{"compound": "gas-phase oxidative addition MoCp2 + GeH4 → MoH(GeH3)Cp2", "method": "r2SCAN-D4//ωB97X-D3(BJ)", "remark": "the same calculation in ωB97M-V missed its lab check on activation energies", "transition-state enthalpy relative to the separated reactants at 298 K for the triplet pathway [kJ mol⁻¹]": 30.5}
{"compound": "gas-phase exchange SiH(N(CH₃)₂)3 + SiH₂Cl₂ = SiHCl(N(CH₃)₂)2 + SiH₂ClN(CH₃)₂", "method": "ωB97M-V//ωB97X-D3(BJ)", "remark": "not checked against measurements; part of the path wasn't followed, so the barrier may be higher", "singlet TS enthalpy relative to isolated reactants (T = 298 K) [kJ mol⁻¹]": 36.5}
{"compound": "the gas-phase ligand exchange SiBr4 + Al(N(CH3)2)3 → SiBr3N(CH3)2 + Al(N(CH3)2)2Br", "method": "ωB97M-V//ωB97X-D3(BJ)", "remark": "not checked against measurements", "singlet TS enthalpy relative to isolated reactants (T = 298 K) [kJ mol⁻¹]": 7.0}
{"compound": "vapor-phase ligand metathesis of Ni(CH₂CHCH₂)₂ with SiCl(CH₃)₃ giving Ni(CH₂CHCH₂)Cl and Si(CH₂CHCH₂)(CH₃)₃", "method": "ωB97M-V//ωB97X-D3(BJ)", "remark": "not checked against measurements", "singlet TS enthalpy relative to isolated reactants (T = 298 K) [kJ mol⁻¹]": 113.2}
{"compound": "gas-phase ligand exchange NbH3Cp2 + SiH2Cl2 → NbH2Cp2Cl + SiH3Cl", "method": "PW6B95-D3(BJ)//ωB97X-D3(BJ)", "remark": "not checked against measurements; part of the path wasn't followed, so the barrier may be higher", "singlet TS enthalpy relative to isolated reactants (T = 298 K) [kJ mol⁻¹]": 71.9}
{"compound": "abstraction IrH(CO)₄(g) + Cl(g) → Ir(CO)₄(g) + HCl(g)", "method": "ωB97M-V//ωB97X-D3(BJ)", "remark": "this method missed its lab check on activation energies; strong spin-orbit coupling is left out", "activation enthalpy at 298 K relative to the separated reactants on the doublet surface [kJ mol⁻¹]": -44.4}
{"compound": "reaction of AlH(C₂H₅)₂ with H₂ to form AlH₂(C₂H₅) and C₂H₆ in the gas phase", "method": "PBE0-D3(BJ)//ωB97X-D3(BJ)", "remark": "the same calculation in ωB97M-V missed its lab check on activation energies", "singlet TS enthalpy relative to isolated reactants (T = 298 K) [kJ mol⁻¹]": 84.3}
{"compound": "the gas-phase protolysis Pt(CH2CHCH2)2 + CH3C(O)OH → Pt(CH2CHCH2)(CH3C(O)O) + CH3CHCH2", "method": "PBE0-D3(BJ)//ωB97X-D3(BJ)", "remark": "the same calculation in ωB97M-V missed its lab check on activation energies; part of the path wasn't followed, so the barrier may be higher", "singlet TS enthalpy relative to isolated reactants (T = 298 K) [kJ mol⁻¹]": 43.0}
{"compound": "homogeneous gas reaction CrO₂Cl₂ + SiH₂Cl₂ → CrO(SiH₂ClO)Cl₃ (addition route)", "method": "PW6B95-D3(BJ)//ωB97X-D3(BJ)", "remark": "not checked against measurements; part of the path wasn't followed, so the barrier may be higher", "singlet TS enthalpy relative to isolated reactants (T = 298 K) [kJ mol⁻¹]": 106.3}
{"compound": "abstraction Pt(CH₃)₂(CO)₂(g) + O(g) → Pt(CH₂)(CH₃)(CO)₂(g) + OH(g)", "method": "PBE0-D3(BJ)//ωB97X-D3(BJ)", "remark": "the same calculation in ωB97M-V missed its lab check on activation energies", "transition-state enthalpy relative to the separated reactants at 298 K for the triplet pathway [kJ mol⁻¹]": -11.0}
{"compound": "gas-phase abstraction Ru(Me-amd)2(CO)2 + CH3 → Ru(CH3NC(CH2)NCH3)(Me-amd)(CO)2 + CH4", "system": "Me-amd: N,N'-dimethylacetamidinate", "method": "PBE0-D3(BJ)//ωB97X-D3(BJ)", "remark": "the same calculation in ωB97M-V missed its lab check on activation energies", "activation enthalpy at 298 K relative to the separated reactants on the doublet surface [kJ mol⁻¹]": 26.4}
{"compound": "gas-phase abstraction Rh(MeCp)(chd) + NH2 → Rh(cyclo[CH2CHCHCHCHCH])(MeCp) + NH3", "system": "chd: 1,3-cyclohexadiene", "method": "PW6B95-D3(BJ)//ωB97X-D3(BJ)", "remark": "the same calculation in ωB97M-V missed its lab check on activation energies", "activation enthalpy at 298 K relative to the separated reactants on the doublet surface [kJ mol⁻¹]": 0.6}